Relaxed structures from a DFT study of antisite disorder in Co2Si (Pnma); long-range order parameter 0.91, where 1 is ordered and 0 random, begun with parallel moments

They can include metastable forms, forms that only their symmetry keeps from distorting, and reference structures, such as a clean host or a free molecule. Many lattices were held, and may come from another functional. Learned potentials proposed many of the starting structures, and made any amorphous part.

A periodic cell (128 Co and 64 Si atoms, net moment 49.8 μB), relaxed in PBEsol with the lattice free:
192
Lattice="-9.5776 -3.6604 -6.9366 -9.6799 3.6746 7.0697 0.0402 11.0174 -7.011" pbc="T T T"
Co -11.771 8.271 -11.958
Si -8.09 6.406 -11.206
Co -10.383 6.439 -10.91
Co -8.732 4.616 -9.994
Co -13.584 8.247 -9.957
Co -8.738 8.264 -10.005
Si -6.223 8.297 -9.77
Si -11.024 4.621 -9.687
Si -11.011 8.304 -9.721
Co -12.162 6.457 -8.911
Co -7.365 6.497 -8.921
Co -9.754 2.774 -8.478
Co -4.952 6.442 -8.503
Co -9.752 6.452 -8.535
Co -9.778 10.124 -8.5
Co -4.964 10.115 -8.51
Co -14.587 10.098 -8.441
Si -8.623 0.931 -7.685
Si -13.414 4.591 -7.665
Si -8.628 4.625 -7.7
Si -13.434 8.272 -7.662
Si -8.622 8.289 -7.704
Si -3.812 8.281 -7.718
Co -11.146 4.605 -7.382
Co -6.354 4.603 -7.377
Co -15.981 8.287 -7.362
Co -11.158 8.312 -7.412
Co -6.33 8.272 -7.442
Co -11.115 0.958 -7.349
Co -8.027 -0.917 -6.503
Co -8.026 2.801 -6.528
Co -12.789 6.433 -6.495
Co -8.012 6.441 -6.532
Co -3.206 6.434 -6.54
Co -12.822 10.096 -6.456
Co -8.028 10.125 -6.528
Co -3.208 10.116 -6.531
Co -12.718 2.775 -6.403
Si -10.484 6.46 -6.384
Co -17.646 10.111 -6.43
Si -10.43 -0.958 -6.258
Si -15.358 6.42 -6.328
Si -0.924 10.094 -6.264
Si -5.715 2.764 -6.219
Si -10.393 2.883 -6.209
Si -5.712 6.437 -6.231
Si -15.354 10.081 -6.158
Si -10.534 10.101 -6.18
Si -5.748 10.13 -6.245
Co -4.576 8.283 -5.46
Co -9.384 -2.732 -5.353
Co -9.407 0.922 -5.41
Co -14.202 4.641 -5.421
Co -4.568 4.593 -5.441
Co -14.22 8.193 -5.388
Co -9.383 8.276 -5.431
Co -14.111 0.942 -5.338
Co -9.342 4.759 -5.177
Si -11.737 0.959 -5.14
Co -6.949 8.313 -5.073
Co -6.967 0.915 -5.026
Co -6.947 4.545 -4.955
Co -2.18 4.59 -5.031
Co -2.185 8.283 -5.037
Co -16.635 11.917 -4.954
Co -6.993 11.955 -5.025
Co -11.766 4.68 -4.883
Co -16.562 4.771 -4.851
Co -11.761 8.209 -4.898
Co -11.833 11.932 -4.928
Co -16.586 8.143 -4.84
Si -8.137 2.677 -4.288
Si -7.88 6.488 -4.268
Co -8.154 -0.903 -4.191
Si -3.298 2.732 -4.203
Si -17.96 6.448 -4.157
Si -3.319 6.447 -4.242
Si -12.924 6.45 -4.205
Si -12.99 10.083 -4.164
Co -8.138 10.094 -4.205
Si -3.347 10.1 -4.228
Si -13.021 -0.953 -4.104
Si -13.037 2.866 -4.101
Co -5.621 -0.899 -3.92
Co -10.557 -0.782 -3.92
Co -10.526 2.738 -3.882
Co -5.585 2.744 -3.912
Co -5.582 6.429 -3.913
Co -0.89 6.442 -3.939
Si -10.354 6.502 -3.931
Co -15.266 10.084 -3.862
Co -10.426 10.086 -3.869
Co -5.626 10.098 -3.938
Co -15.268 2.774 -3.848
Si -15.261 6.442 -3.803
Co -3.971 0.92 -3.013
Co -8.785 0.966 -2.989
Co -3.879 4.605 -3.042
Co -13.702 4.706 -2.968
Co -13.63 8.242 -2.977
Co -8.84 8.161 -3.047
Co -3.973 8.263 -3.028
Co -13.622 11.936 -2.966
Co -8.788 11.934 -2.976
Co -13.645 0.943 -2.935
Si -8.79 4.548 -2.923
Co -18.436 4.617 -2.914
Si -15.914 0.94 -2.663
Si -6.277 0.93 -2.727
Si -6.074 4.588 -2.686
Si -1.451 4.605 -2.739
Si -6.272 8.26 -2.739
Si -11.065 11.936 -2.684
Si -6.294 11.908 -2.741
Si -16.005 4.488 -2.573
Si -11.306 4.538 -2.613
Si -11.135 8.356 -2.583
Si -11.014 0.952 -2.531
Si -15.925 8.377 -2.542
Co -7.433 2.871 -2.009
Co -7.43 6.319 -1.988
Co -12.226 -0.889 -1.905
Co -7.416 -0.898 -1.908
Co -12.269 2.707 -1.855
Co -2.592 2.786 -1.911
Co -2.587 6.441 -1.926
Co -17.04 6.453 -1.903
Co -12.277 6.468 -1.876
Co -7.428 10.07 -1.917
Co -12.244 10.154 -1.877
Co -17.078 2.707 -1.802
Co -9.873 6.266 -1.651
Co -0.212 2.723 -1.575
Co -4.996 2.766 -1.485
Co -4.996 6.426 -1.484
Co -14.692 6.459 -1.457
Co -9.817 10.091 -1.46
Co -4.989 10.086 -1.545
Co -9.841 13.79 -1.498
Co -14.652 2.763 -1.411
Co -9.81 2.836 -1.449
Si -8.706 8.212 -0.754
Si -8.683 0.949 -0.695
Si -3.83 0.935 -0.724
Si -13.512 4.612 -0.651
Si -3.839 4.611 -0.717
Si -13.49 8.269 -0.658
Si -8.682 11.939 -0.67
Si -18.322 0.906 -0.599
Si -13.495 0.906 -0.627
Si -8.692 4.599 -0.486
Co -6.392 0.942 -0.427
Co -1.568 0.902 -0.429
Co -6.378 4.604 -0.401
Co -6.413 8.22 -0.439
Co -11.204 11.93 -0.376
Co -16.021 0.909 -0.341
Co -11.214 0.922 -0.299
Co -16.028 4.611 -0.32
Co -11.229 4.6 -0.336
Co -11.184 8.231 -0.346
Co -8.058 2.733 0.523
Co -3.173 2.761 0.521
Co -8.066 6.457 0.489
Co -8.073 10.074 0.483
Co -12.89 2.757 0.551
Co -12.869 6.439 0.556
Si -10.592 2.765 0.828
Si -5.76 2.774 0.778
Si -10.57 6.416 0.815
Si -5.8 6.436 0.816
Si -10.61 10.091 0.817
Si -15.422 2.751 0.857
Co -4.631 0.941 1.546
Co -14.269 0.914 1.632
Co -9.434 0.894 1.643
Co -14.257 4.597 1.627
Co -9.42 8.237 1.606
Co -9.45 11.932 1.587
Co -9.432 4.625 1.687
Co -11.855 4.581 2.041
Co -7.02 4.568 1.988
Si -8.191 2.745 2.826
Co -8.156 6.448 2.794
Si -13 2.768 2.874
Co -10.477 2.744 3.127
Co -5.687 2.759 3.102
Co -10.466 6.45 3.129
Co -8.842 4.587 4.017
Co -11.145 4.593 4.334
Co -7.446 2.75 5.085
Co -12.279 2.728 5.15

A periodic cell (128 Co and 64 Si atoms, net moment 28 μB), relaxed in PBEsol with the lattice free:
192
Lattice="4.7993 -10.9972 -0.0357 9.6069 7.3351 -0.0596 -0.0908 0.0057 14.0416" pbc="T T T"
Co 6.391 -8.27 0.44
Co 6.325 -4.62 0.413
Co 11.158 -4.608 0.386
Co 1.555 -0.89 0.43
Co 6.37 -0.889 0.384
Co 11.133 -0.919 0.384
Co 6.358 2.761 0.405
Co 11.182 2.786 0.405
Si 3.837 -0.903 0.571
Si 3.826 -8.251 0.725
Si 8.631 -4.609 0.679
Si 8.61 -0.915 0.707
Si 3.862 2.739 0.73
Si 8.642 2.774 0.687
Si 8.641 6.424 0.691
Si 3.836 -4.564 0.76
Co 4.989 -10.073 1.495
Co 4.967 -6.431 1.519
Co 9.765 -6.415 1.466
Co 9.778 -2.768 1.476
Co 5.005 -2.668 1.529
Co 5.008 0.853 1.491
Co 9.788 0.938 1.494
Co 9.797 4.597 1.489
Co 7.362 -6.416 1.92
Co 7.403 -2.804 1.858
Co 12.166 -2.743 1.897
Co 7.402 0.974 1.903
Co 12.179 0.95 1.904
Co 7.374 4.569 1.922
Co 2.644 0.761 2.046
Co 2.638 -2.599 2.062
Si 6.248 -8.275 2.718
Si 11.015 -4.589 2.69
Si 1.29 -0.919 2.744
Co 6.462 -0.93 2.723
Si 11.086 -0.891 2.705
Si 6.202 2.746 2.725
Si 11.048 2.787 2.698
Si 6.254 -4.56 2.764
Co 3.941 -8.241 3.007
Co 8.745 -4.575 2.99
Co 3.958 -4.545 3.039
Si 4.246 -0.914 3.014
Co 8.846 -0.904 2.976
Co 3.925 2.713 3.029
Co 8.76 2.756 3.006
Co 8.686 6.414 3.001
Co 5.609 -10.079 3.91
Co 5.614 -6.418 3.91
Co 10.389 -6.424 3.885
Co 10.366 -2.731 3.865
Co 5.577 0.912 3.945
Co 10.393 0.94 3.901
Co 10.416 4.585 3.92
Co 5.578 -2.753 3.963
Si 3.331 -6.394 4.221
Si 8.123 -6.431 4.176
Co 8.03 -2.706 4.165
Si 12.946 -2.743 4.179
Si 8.089 0.893 4.175
Si 8.117 4.575 4.204
Si 3.269 -2.782 4.329
Si 3.264 0.945 4.323
Co 11.772 -0.902 4.95
Co 6.951 -8.25 5.043
Co 6.982 -4.61 5.008
Co 11.752 -4.581 4.951
Co 6.981 2.754 5.001
Co 2.158 -4.609 5.056
Co 2.086 -0.883 5.114
Co 6.919 -0.891 5.081
Co 4.573 -8.213 5.345
Co 9.342 -4.547 5.388
Co 4.487 -0.921 5.376
Co 9.332 -0.936 5.401
Co 4.583 2.742 5.446
Co 9.371 2.751 5.423
Co 9.344 6.382 5.409
Co 4.574 -4.575 5.468
Co 5.673 -10.078 6.22
Si 5.712 -6.419 6.237
Si 10.516 -6.396 6.188
Si 10.501 -2.75 6.182
Si 5.721 -2.734 6.229
Si 5.696 0.912 6.245
Si 10.512 0.923 6.208
Si 10.509 4.563 6.241
Co 3.192 -6.379 6.546
Co 8.013 -6.411 6.493
Co 12.777 -2.785 6.455
Co 8.014 -2.726 6.49
Co 8.001 0.92 6.504
Co 7.992 4.588 6.521
Co 3.188 -2.76 6.598
Co 3.177 0.904 6.598
Co 11.166 -0.911 7.341
Co 6.381 -8.237 7.424
Co 6.332 -4.583 7.38
Co 11.145 -4.579 7.394
Co 6.328 -0.919 7.438
Co 6.328 2.754 7.422
Co 11.153 2.752 7.428
Si 3.87 -8.268 7.484
Co 1.535 -0.928 7.487
Si 8.624 -4.573 7.673
Si 8.597 -0.906 7.733
Si 3.854 2.754 7.722
Si 8.608 2.76 7.704
Si 8.645 6.44 7.702
Si 3.826 -4.601 7.776
Si 3.831 -0.934 7.751
Co 4.953 -10.008 8.506
Co 4.96 -6.519 8.536
Co 9.77 -6.403 8.47
Co 9.786 -2.738 8.478
Co 4.977 0.874 8.546
Co 9.78 0.936 8.489
Co 9.752 4.579 8.503
Co 4.984 -2.725 8.568
Co 7.387 -6.375 8.93
Co 7.384 -2.788 8.918
Co 7.361 0.943 8.915
Co 7.353 4.609 8.936
Co 2.544 -2.761 9.008
Co 12.201 -2.617 8.978
Co 12.203 0.823 9.004
Co 2.558 0.887 8.981
Si 6.168 -4.597 9.608
Si 10.846 -0.898 9.567
Si 11.045 -4.531 9.705
Co 6.21 -0.93 9.746
Si 10.996 2.723 9.732
Si 6.248 2.773 9.738
Si 6.437 -8.223 9.757
Si 1.39 -0.913 9.789
Si 4.017 -8.248 9.916
Co 8.794 -4.571 9.97
Co 8.681 -0.873 10.028
Co 3.985 2.732 10.022
Co 8.717 2.755 10.025
Co 8.731 6.423 9.997
Co 3.946 -4.575 10.06
Co 3.927 -0.918 10.068
Co 5.543 -10.028 10.895
Co 10.379 -6.393 10.891
Co 5.566 0.944 10.94
Co 10.362 4.591 10.922
Co 5.672 -6.34 10.972
Co 5.705 -2.864 11.007
Co 10.458 -2.667 10.953
Co 10.458 0.848 10.978
Si 8.14 -6.467 11.165
Si 12.864 -2.854 11.218
Si 8.139 -2.693 11.163
Si 8.087 0.925 11.228
Si 8.093 4.601 11.218
Si 3.294 -6.297 11.288
Si 3.337 -2.756 11.275
Si 3.289 0.939 11.271
Co 6.873 -8.242 12.048
Co 11.697 -4.602 12.014
Co 2.136 -0.907 12.035
Co 6.925 -0.902 12.028
Co 6.934 2.773 12.022
Co 2.108 -4.544 12.067
Co 4.25 -8.23 12.186
Si 6.84 -4.595 12.243
Si 11.574 -0.903 12.201
Co 9.199 -4.597 12.372
Co 4.537 -0.898 12.42
Co 9.321 2.784 12.429
Co 4.545 -4.594 12.532
Co 9.317 -0.914 12.504
Co 4.511 2.765 12.471
Co 9.332 6.439 12.455
Si 5.622 -10.025 13.214
Si 10.445 -6.406 13.213
Si 5.668 0.944 13.241
Si 10.467 4.606 13.236
Si 5.513 -6.544 13.313
Si 10.344 -2.828 13.296
Si 5.559 -2.694 13.349
Si 10.369 1.005 13.326
Co 7.858 -6.438 13.495
Co 7.876 -2.752 13.497
Co 12.697 -2.738 13.514
Co 7.946 0.94 13.536
Co 7.938 4.605 13.537
Co 3.093 -6.402 13.584
Co 3.137 -2.763 13.578
Co 3.117 0.96 13.564

A periodic cell (128 Co and 64 Si atoms, net moment 47.6 μB), relaxed in PBEsol with the lattice free:
192
Lattice="4.8031 -11.0044 -0.0315 9.6122 7.339 -0.0556 -0.0835 0.0036 14.031" pbc="T T T"
Co 6.39 -8.273 0.439
Co 6.337 -4.613 0.409
Co 11.17 -4.61 0.399
Co 1.564 -0.892 0.429
Co 6.378 -0.886 0.381
Co 11.148 -0.916 0.392
Co 6.361 2.761 0.411
Co 11.197 2.787 0.412
Si 3.849 -0.901 0.566
Si 3.834 -8.254 0.725
Si 8.645 -4.61 0.687
Si 8.622 -0.916 0.71
Si 3.857 2.745 0.729
Si 8.651 2.778 0.691
Si 8.651 6.427 0.699
Si 3.845 -4.567 0.755
Co 4.995 -10.077 1.493
Co 4.976 -6.431 1.518
Co 9.778 -6.421 1.472
Co 9.785 -2.765 1.49
Co 5.005 -2.671 1.531
Co 5.011 0.857 1.5
Co 9.794 0.94 1.502
Co 9.808 4.599 1.492
Co 7.374 -6.423 1.92
Co 7.404 -2.809 1.872
Co 12.18 -2.744 1.909
Co 12.189 0.945 1.911
Co 7.403 0.981 1.902
Co 7.382 4.572 1.926
Co 2.646 0.766 2.047
Co 2.643 -2.596 2.064
Si 6.257 -8.277 2.718
Si 11.033 -4.593 2.704
Si 1.288 -0.915 2.737
Co 6.453 -0.925 2.733
Si 11.086 -0.893 2.711
Si 6.216 2.755 2.728
Si 11.06 2.789 2.706
Si 6.254 -4.578 2.751
Co 3.946 -8.251 3.005
Co 3.962 -4.553 3.033
Co 8.759 -4.601 3.003
Si 4.215 -0.908 3.016
Co 8.826 -0.89 2.989
Co 3.933 2.723 3.027
Co 8.775 2.764 3.011
Co 8.694 6.418 3.008
Co 5.619 -10.078 3.91
Co 5.62 -6.426 3.911
Co 10.406 -6.433 3.897
Co 5.591 -2.758 3.938
Co 10.386 -2.736 3.886
Co 5.584 0.924 3.93
Co 10.398 0.937 3.909
Co 10.435 4.594 3.924
Si 3.338 -6.401 4.218
Si 8.134 -6.438 4.187
Co 8.076 -2.728 4.193
Si 12.963 -2.745 4.187
Si 8.099 0.914 4.181
Si 8.134 4.577 4.21
Si 3.28 -2.792 4.329
Si 3.269 0.962 4.323
Co 6.958 -8.246 5.048
Co 2.161 -4.615 5.049
Co 6.976 -4.612 5.009
Co 11.775 -4.589 4.963
Co 11.786 -0.905 4.955
Co 6.987 2.758 5.009
Co 2.103 -0.873 5.101
Co 6.941 -0.887 5.066
Co 4.581 -8.215 5.344
Co 9.36 -4.546 5.376
Co 4.496 -0.922 5.377
Co 9.352 -0.937 5.39
Co 9.378 2.753 5.426
Co 9.362 6.388 5.414
Co 4.571 -4.578 5.47
Co 4.586 2.751 5.452
Co 5.681 -10.08 6.218
Si 5.712 -6.419 6.239
Si 10.526 -6.398 6.202
Si 10.508 -2.752 6.202
Si 5.723 -2.734 6.217
Si 5.706 0.915 6.238
Si 10.517 0.926 6.216
Si 10.518 4.565 6.24
Co 3.19 -6.38 6.543
Co 8.013 -6.411 6.502
Co 12.788 -2.787 6.463
Co 8.015 -2.738 6.516
Co 8.007 0.925 6.511
Co 7.999 4.594 6.526
Co 3.187 -2.762 6.595
Co 3.18 0.91 6.596
Co 11.174 -0.91 7.346
Co 6.375 -8.238 7.426
Co 6.332 -4.582 7.379
Co 11.157 -4.579 7.404
Co 6.318 -0.919 7.431
Co 6.324 2.76 7.426
Co 11.152 2.753 7.428
Si 3.87 -8.268 7.482
Co 1.535 -0.927 7.475
Si 8.627 -4.576 7.686
Si 3.834 -0.934 7.742
Si 8.591 -0.905 7.733
Si 3.849 2.761 7.723
Si 8.607 2.762 7.706
Si 8.654 6.447 7.703
Si 3.82 -4.602 7.772
Co 4.955 -10.011 8.504
Co 4.957 -6.517 8.532
Co 9.771 -6.399 8.478
Co 9.786 -2.738 8.486
Co 4.977 0.878 8.539
Co 9.782 0.933 8.49
Co 9.754 4.581 8.501
Co 4.984 -2.727 8.563
Co 7.387 -6.381 8.929
Co 7.38 -2.784 8.92
Co 7.36 0.943 8.911
Co 7.354 4.617 8.939
Co 2.542 -2.763 9
Co 12.207 -2.62 8.988
Co 12.208 0.82 9.004
Co 2.559 0.887 8.973
Si 6.165 -4.602 9.604
Si 10.852 -0.9 9.571
Si 11.036 -4.532 9.712
Co 6.21 -0.929 9.746
Si 11.003 2.723 9.73
Si 6.255 2.778 9.739
Si 6.447 -8.232 9.757
Si 1.383 -0.914 9.775
Si 4.024 -8.256 9.912
Co 8.775 -4.573 9.988
Co 8.688 -0.868 10.027
Co 3.991 2.731 10.018
Co 8.721 2.758 10.021
Co 8.733 6.427 9.997
Co 3.945 -4.58 10.052
Co 3.922 -0.915 10.056
Co 5.554 -10.037 10.891
Co 10.391 -6.395 10.896
Co 5.578 0.949 10.93
Co 10.375 4.593 10.917
Co 5.679 -6.35 10.964
Co 5.721 -2.87 11
Co 10.473 -2.668 10.96
Co 10.473 0.847 10.979
Si 8.152 -6.48 11.166
Si 12.882 -2.856 11.222
Si 8.156 -2.687 11.164
Si 8.106 0.93 11.223
Si 8.106 4.603 11.214
Si 3.305 -6.302 11.281
Si 3.355 -2.758 11.263
Si 3.301 0.941 11.265
Co 6.886 -8.252 12.044
Co 11.714 -4.608 12.018
Co 2.147 -0.91 12.021
Co 6.939 -0.896 12.024
Co 6.948 2.773 12.02
Co 2.123 -4.543 12.057
Co 4.262 -8.237 12.18
Si 6.863 -4.598 12.226
Si 11.589 -0.903 12.203
Co 9.226 -4.602 12.381
Co 4.553 -0.898 12.405
Co 9.341 2.783 12.423
Co 4.566 -4.596 12.519
Co 9.335 -0.915 12.502
Co 4.524 2.766 12.471
Co 9.348 6.439 12.45
Si 5.636 -10.038 13.209
Si 10.472 -6.412 13.214
Si 5.683 0.942 13.23
Si 10.487 4.606 13.23
Si 5.528 -6.546 13.304
Si 10.366 -2.828 13.304
Si 5.575 -2.692 13.337
Si 10.388 1.005 13.327
Co 7.869 -6.437 13.491
Co 7.895 -2.757 13.495
Co 12.717 -2.745 13.512
Co 7.962 0.942 13.533
Co 7.962 4.605 13.531
Co 3.107 -6.403 13.575
Co 3.153 -2.765 13.566
Co 3.126 0.958 13.555

A periodic cell (128 Co and 64 Si atoms, net moment 50.3 μB), relaxed in PBEsol with the lattice free:
192
Lattice="-9.632 -7.339 -0.0076 -9.6317 7.3387 -0.0019 -0.0069 -0.0054 -14.0165" pbc="T T T"
Co -12.839 -4.589 -13.631
Co -8.046 -4.58 -13.575
Co -12.944 -0.952 -13.62
Co -17.687 -0.922 -13.557
Si -7.936 -0.913 -13.556
Co -3.189 -0.897 -13.562
Co -12.868 2.744 -13.558
Co -8.076 2.732 -13.554
Co -10.528 -4.574 -13.254
Si -15.384 -0.935 -13.268
Si -10.74 -0.92 -13.273
Si -5.504 -0.94 -13.288
Si -10.566 2.736 -13.259
Si -15.388 2.754 -13.303
Si -10.539 6.412 -13.273
Si -5.8 2.742 -13.241
Co -9.396 0.788 -12.597
Co -9.356 -2.623 -12.545
Co -14.245 0.915 -12.476
Co -4.616 0.953 -12.485
Co -9.443 4.574 -12.478
Co -9.387 -6.412 -12.419
Co -14.204 -2.778 -12.429
Co -4.597 -2.798 -12.447
Co -11.791 -2.785 -12.069
Co -7.011 -2.649 -12.069
Co -16.634 0.872 -12.068
Co -2.158 0.898 -12.112
Co -11.812 0.964 -12.072
Co -7.042 0.869 -12.012
Co -11.843 4.584 -12.043
Co -7.03 4.582 -12.041
Si -12.929 -4.665 -11.375
Si -12.942 -0.85 -11.366
Co -8.137 -4.581 -11.301
Si -8.193 2.743 -11.271
Si -17.823 -0.938 -11.242
Si -3.352 -0.913 -11.241
Si -12.989 2.751 -11.226
Si -8.148 -0.906 -11.088
Co -10.435 -4.604 -10.96
Co -10.455 -0.908 -10.988
Co -15.286 2.76 -10.977
Co -10.468 2.766 -10.953
Co -10.467 6.42 -10.956
Co -15.248 -0.992 -10.925
Co -5.627 -0.897 -10.938
Co -5.621 2.799 -10.931
Co -8.794 -6.421 -10.059
Si -13.728 -2.766 -10.087
Co -13.61 0.887 -10.067
Co -8.829 0.945 -10.102
Co -3.967 0.946 -10.073
Co -8.73 -2.769 -10.043
Co -3.987 -2.745 -10.047
Co -8.831 4.572 -10.046
Si -10.93 -2.751 -9.762
Si -6.272 -2.756 -9.772
Si -15.899 0.919 -9.795
Si -11.1 0.898 -9.778
Si -1.459 0.936 -9.753
Si -11.107 4.588 -9.772
Si -6.238 0.933 -9.749
Si -6.5 4.578 -9.746
Co -12.274 -4.469 -9.1
Co -12.284 -1.054 -9.099
Co -7.416 -4.599 -8.957
Co -17.057 -0.883 -8.974
Co -2.603 -0.898 -8.98
Co -12.234 2.745 -8.984
Co -7.439 2.719 -8.957
Co -7.408 -0.907 -8.913
Co -14.64 2.747 -8.558
Co -4.996 2.827 -8.559
Co -9.833 -4.584 -8.55
Co -14.635 -0.974 -8.542
Co -9.85 -0.917 -8.542
Co -5.005 -0.91 -8.53
Co -9.841 2.744 -8.524
Co -9.824 6.425 -8.546
Si -8.645 0.91 -7.882
Si -13.521 0.901 -7.775
Si -3.854 0.94 -7.784
Si -8.685 -6.424 -7.741
Si -8.663 -2.731 -7.732
Si -3.868 -2.745 -7.742
Si -8.687 4.573 -7.728
Si -13.516 -2.753 -7.607
Co -11.242 -2.786 -7.489
Co -6.383 -2.738 -7.459
Co -16.02 0.892 -7.468
Co -11.253 0.918 -7.499
Co -1.572 0.906 -7.463
Co -11.232 4.622 -7.482
Co -6.402 0.902 -7.446
Co -6.418 4.604 -7.439
Co -12.86 -4.614 -6.584
Co -8.055 -4.588 -6.566
Co -17.696 -0.916 -6.56
Co -12.894 -0.894 -6.569
Co -3.26 -0.893 -6.562
Co -12.897 2.737 -6.584
Co -8.192 -0.827 -6.485
Co -8.182 2.66 -6.5
Si -5.833 2.748 -6.39
Si -10.589 -4.599 -6.283
Si -10.651 -0.973 -6.326
Si -15.412 2.745 -6.29
Si -10.657 2.802 -6.312
Si -10.599 6.425 -6.269
Si -15.416 -0.937 -6.25
Si -5.827 -0.897 -6.247
Co -9.441 -6.424 -5.473
Co -9.452 -2.767 -5.494
Co -4.641 -2.748 -5.487
Co -14.254 0.917 -5.481
Co -4.651 0.98 -5.5
Co -9.451 4.587 -5.471
Co -14.295 -2.842 -5.446
Si -9.369 0.9 -5.306
Co -7.042 -2.75 -5.055
Co -11.749 0.914 -5.096
Co -2.214 0.876 -5.052
Co -11.866 4.597 -5.056
Co -11.846 -2.707 -5.049
Co -16.659 0.906 -5.046
Co -7.016 4.5 -4.953
Co -7.021 1.031 -4.901
Si -12.777 -4.588 -4.289
Si -8.164 -4.596 -4.258
Si -17.821 -0.925 -4.268
Si -13.009 -0.917 -4.268
Si -3.392 -0.903 -4.258
Si -13.004 2.75 -4.294
Si -8.072 -0.962 -4.154
Si -8.266 2.83 -4.165
Co -10.446 -4.585 -3.975
Co -15.289 -0.936 -3.971
Co -10.397 -0.918 -4
Co -5.664 -0.901 -3.964
Co -15.294 2.762 -3.982
Co -10.506 2.773 -3.962
Co -10.469 6.405 -3.957
Si -5.538 2.74 -3.919
Co -8.806 -6.425 -3.069
Co -13.641 -2.804 -3.092
Co -8.818 -2.767 -3.08
Co -3.978 -2.749 -3.081
Co -13.59 0.926 -3.101
Co -8.825 0.909 -3.077
Co -4.028 0.974 -3.104
Co -8.824 4.632 -3.017
Si -11.087 -2.74 -2.784
Si -15.866 0.918 -2.768
Si -11.132 0.914 -2.761
Si -1.45 0.902 -2.782
Si -11.128 4.597 -2.758
Si -6.255 -2.737 -2.74
Si -6.323 4.673 -2.669
Si -6.326 0.817 -2.636
Co -12.244 -4.598 -1.998
Co -7.428 -4.589 -1.988
Co -17.078 -0.858 -1.962
Co -12.266 -0.898 -1.973
Co -2.632 -0.93 -1.951
Co -7.417 2.747 -1.995
Co -7.505 -0.96 -1.86
Co -12.29 2.761 -1.899
Co -9.861 -4.64 -1.579
Co -14.658 -0.948 -1.564
Co -5.024 -0.884 -1.57
Co -5.058 2.737 -1.563
Co -14.677 2.763 -1.593
Co -9.85 2.809 -1.554
Co -9.857 -0.911 -1.513
Co -9.832 6.428 -1.525
Si -13.519 -2.783 -0.786
Si -8.76 -2.847 -0.814
Co -3.892 -2.75 -0.755
Co -13.535 0.93 -0.781
Si -3.85 0.93 -0.781
Si -8.739 1 -0.819
Si -8.687 -6.409 -0.735
Si -8.668 4.596 -0.721
Co -11.226 -2.752 -0.487
Co -16.017 0.91 -0.453
Co -11.227 0.936 -0.464
Co -1.568 0.911 -0.459
Co -6.399 -2.707 -0.426
Co -6.437 0.87 -0.378
Co -11.236 4.593 -0.434
Co -6.394 4.568 -0.412
